Calculated properties

SiC (P63mc), slip by 1/3[2-1-10] on (0001), 4H polytype, in the shuffle set, under 3% tensile strain along the plane's normal, counting the work against that constant stress; r2SCAN meta-GGA; slip vector length 3.078 Å
hexagonal gallium mononitride (P6_3mc, no. 186), slip by 1/3[1-100] on the (0001) plane, glide set, free-electron concentration of 2×10²⁰ cm⁻³; r2SCAN meta-GGA; slip vector length 1.838 Å